DFT-r2SCAN run on LiNi₄Cd in F-43m finished: colour CIELAB (L*) = 83, colour CIELAB (a*) = 1, colour CIELAB (b*) = 6, colour CIELAB (C*) = 6
DFT-r2SCAN run on TbPt₄In in F-43m finished: colour CIELAB (L*) = 81, colour CIELAB (a*) = -6, colour CIELAB (b*) = 3, colour CIELAB (C*) = 6
DFT-r2SCAN run on VIrAl₂ in P4/mmm finished: colour CIELAB (L*) = 80, colour CIELAB (a*) = 5, colour CIELAB (b*) = 7, colour CIELAB (C*) = 8
DFT-r2SCAN run on YMg₇ in P-6m2 finished: colour CIELAB (L*) = 91, colour CIELAB (a*) = 0.00, colour CIELAB (b*) = 7, colour CIELAB (C*) = 7
r2SCAN+rVV10 run on Nb₂NiTe₂Se₄ in C2/m finished: colour CIELAB (L*) = 67, colour CIELAB (a*) = 5, colour CIELAB (b*) = -1, colour CIELAB (C*) = 6
DFT-r2SCAN run on Y4C2SbS in P-6m2 finished: colour CIELAB (L*) = 68, colour CIELAB (a*) = -4, colour CIELAB (b*) = 4, colour CIELAB (C*) = 5
DFT-r2SCAN run on RhPt₂Cu in P4/mmm finished: colour CIELAB (L*) = 88, colour CIELAB (a*) = 0.00, colour CIELAB (b*) = 2, colour CIELAB (C*) = 2
DFT-r2SCAN run on Mg₂Au₄Ga in C2/m finished: colour CIELAB (L*) = 88, colour CIELAB (a*) = -1, colour CIELAB (b*) = 0.00, colour CIELAB (C*) = 1
DFT-r2SCAN run on YAl₂Sn₂ in Cmcm finished: colour CIELAB (L*) = 88, colour CIELAB (a*) = 1, colour CIELAB (b*) = -1, colour CIELAB (C*) = 1
DFT-r2SCAN run on La₄Ru₃C₅ in C2/m finished: colour CIELAB (L*) = 73, colour CIELAB (a*) = 2, colour CIELAB (b*) = 1, colour CIELAB (C*) = 3
DFT-r2SCAN run on ScCo₄Ge₆ in I-42m finished: colour CIELAB (L*) = 76, colour CIELAB (a*) = -2, colour CIELAB (b*) = 1, colour CIELAB (C*) = 2
DFT-r2SCAN run on La₂TiRh₃P₄ in P-4m2 finished: colour CIELAB (L*) = 75, colour CIELAB (a*) = -2, colour CIELAB (b*) = 7, colour CIELAB (C*) = 8
DFT-r2SCAN run on Sc3AlB4 in Pmmm finished: colour CIELAB (L*) = 71, colour CIELAB (a*) = -3, colour CIELAB (b*) = 0.00, colour CIELAB (C*) = 3
r2SCAN+U run on CsMg₄Mn₆O₁₅ in Im-3m finished: colour CIELAB (L*) = 38, colour CIELAB (a*) = 0.00, colour CIELAB (b*) = -14, colour CIELAB (C*) = 14
DFT-r2SCAN run on Mg₂Pt₃Al in P-3m1 finished: colour CIELAB (L*) = 80, colour CIELAB (a*) = 5, colour CIELAB (b*) = -1, colour CIELAB (C*) = 5
DFT-r2SCAN run on La₃Ni₇Ga₂ in R-3m finished: colour CIELAB (L*) = 79, colour CIELAB (a*) = 1, colour CIELAB (b*) = 1, colour CIELAB (C*) = 2